Q: What does PET-OMAD-S (machine-learned potential) give for neutral interstitial carbon (C<sub>i</sub>) in Al<sub>5</sub>Ni<sub>2</sub>Ti (I4/mmm, tetragonal) (32-atom simulation cell, with respect to the elemental phases)?
A: The defect formation enthalpy ΔH<sub>f</sub> is 0.42 eV.

Task: estimate the DFT (r2SCAN) result for ZnPdRhFe(110) surface (F-43m, cubic) (film thickness 8.4 Å).
Answer: near-Fermi-level density of states (DOS, window half-width ≈ 0.2 eV) 0.459 states/eV per atom and max. atomic spin moment m<sub>s</sub> 3.498 μ_B

Task: estimate the DFT (PBEsol) result for Cr<sub>2</sub>As (P4/nmm, tetragonal) (remark: doubtful).
Answer: magnetization M 0.21 μB/atom

Task: estimate the GAM result for an antimony-for-sulfur substitution (Sb<sub>S</sub>) (site 3 of 3) in MoW<sub>3</sub>S<sub>3</sub>Te<sub>5</sub> (P1, triclinic) (1 out of 6) (remark: doubtful: it includes the strain energy of another functional's geometry).
Answer: energy of substitution 1.95 eV

Task: estimate the DFT (r2SCAN) result for PbHfCa<sub>2</sub>O<sub>6</sub>(010) surface (P2<sub>1</sub>/c, monoclinic) (film thickness 11.6 Å).
Answer: electron affinity 4.24 eV

Task: estimate the PET-MAD-S 1.6 (machine-learned potential) result for a tin-for-aluminum substitution (Sn<sub>Al</sub>) (8-fold site) in Al<sub>3</sub>Pd<sub>5</sub> (Pbam, orthorhombic) (1 out of 12).
Answer: energy of substitution 1.49 eV

Q: What does SevenNet-l3i5 (machine-learned potential) give for Pb substituting for W in WP2 (Cmc21) (1 in 12)?
A: The energy of substitution is 3.80 eV.

Task: estimate the hybrid DFT (HSE06) result for InY<sub>3</sub>Bi<sub>4</sub>O<sub>12</sub> (P1, triclinic).
Answer: onset energy of strong light absorption (abs. coeff. 10/μm) 4.492 eV, optical reflectivity at a wavelength of 589 nm 14.99 %, RI at 589 nm 2.264, extinction coefficient k at 589 nm 0.000, RI at 193 nm 2.436 and extinction coefficient k at 193 nm 1.353

Q: What does MACE-MPA-0 (machine-learned potential) give for bismuth oxytelluride (I4/mmm, tetragonal)?
A: The cell volume per atom is 20.6 Å³ per atom.

Q: What does SOGGA give for a barium-for-strontium substitution (Ba<sub>Sr</sub>) in ZnCa<sub>2</sub>SrN (Pmmm, orthorhombic) (1 out of 6)?
A: The near-Fermi-level density of states (DOS, window half-width ≈ 0.4 eV) is 0.721 states/eV per atom.

Q: What does DFT (PBEsol) give for the (10-10) surface of Sc6ZnTe2 (P-62m) (6.7 Å film)?
A: The specific surface energy is 1.05 J/m².

Task: estimate the hybrid DFT (HSE06) result for ScLiSi<sub>2</sub>O<sub>6</sub> (C2/c, monoclinic).
Answer: theoretical minimum vertical band gap 7.235 eV

Q: What does DFT (PBEsol) give for a neutral niobium vacancy defect (Vac<sub>Nb</sub>) in NbTiSi<sub>4</sub> (C2/m, monoclinic) (36 atoms/cell)?
A: The near-Fermi-level density of states (DOS, window half-width ≈ 0.4 eV) is 0.330 states/eV per atom.

Task: estimate the DFT (PBEsol) result for the (11-20) surface of Ba3Au (R-3m) (11.5 Å film).
Answer: near-Fermi-level density of states (DOS, window half-width ≈ 0.2 eV) 1.263 states/eV per atom

Q: What does DFT (r2SCAN) give for VNbC(010) surface (C2/m, monoclinic) (film thickness 9.0 Å)?
A: The work function Φ is 3.38 eV.

Task: estimate the DFT (r2SCAN) result for Zn<sub>2</sub>Rh<sub>4</sub>CdGe (P4/mmm, tetragonal).
Answer: near-Fermi-level density of states (DOS, window half-width ≈ 0.4 eV) 0.336 states/eV per atom

Q: What does hybrid DFT (HSE06) give for a (100) film of Rh2Ge (about 11 Å thick, with Au for the outermost Rh)?
A: The near-Fermi-level density of states (DOS, window half-width ≈ 0.2 eV) is 0.446 states/eV per atom.

Q: What does r2SCAN+SOC give for a neutral tungsten-on-germanium antisite (W<sub>Ge</sub>) in MoW<sub>3</sub>Ge<sub>2</sub>Si<sub>6</sub> (C2/m, monoclinic) (36-atom simulation cell, with respect to the elemental phases) (remark: doubtful: it includes the strain energy of another functional's geometry)?
A: The defect formation enthalpy ΔH<sub>f</sub> is 2.77 eV.

Task: estimate the DFT (PBEsol) result for potassium tetrabromoplatinate(II) (P4/mmm, tetragonal).
Answer: cell volume per atom 33.1 Å³ per atom

Q: What does hybrid DFT (HSE06) give for a chlorine-for-sulfur substitution (Cl<sub>S</sub>) (site 3 of 3) in Cd<sub>3</sub>S<sub>2</sub>Te (Fdd2, orthorhombic) (1 out of 8) (remark: doubtful: it includes the strain energy of another functional's geometry)?
A: The energy of substitution is 0.85 eV.

Task: estimate the MEAM (force field) result for Fe4Pd5 (I4/mmm) (remark: doubtful: the cell is unstable against strain in DFT).
Answer: elastic constant C<sub>44</sub> 68.94 GPa, Hill-averaged Poisson ratio 0.378, polycrystalline P-wave velocity 4.758 km/s, transverse sound velocity v<sub>t</sub> of the polycrystalline aggregate 2.106 km/s and Θ<sub>D</sub> (elastic) 295.6 K

Q: What does rMS-RPBEl give for Al<sub>4</sub>InPAs<sub>4</sub> (Cm, monoclinic) (remark: doubtful)?
A: The m<sub>h</sub>* (harmonic average over directions) is 0.291 m0.

Task: estimate the HISS result for a neutral rhodium vacancy defect (Vac<sub>Rh</sub>) (13-fold site) in Rh<sub>3</sub>Hf<sub>2</sub>Y (P4/mmm, tetragonal) (24 atoms/cell).
Answer: near-Fermi-level density of states (DOS, window half-width ≈ 0.4 eV) 0.481 states/eV per atom

Task: estimate the DFT (r2SCAN) result for Be<sub>2</sub>MgHg<sub>2</sub>Se<sub>3</sub>Te<sub>2</sub> (Cm, monoclinic).
Answer: crystallographic density D<sub>x</sub> 6.052 g/cm3, average nearest-neighbor distance 2.413 angstrom, a-axis lattice constant 14.06 angstrom, cell parameter along the b axis 4.120 angstrom, cell length c 10.19 angstrom and lattice angle β of the conventional cell 119.6 degrees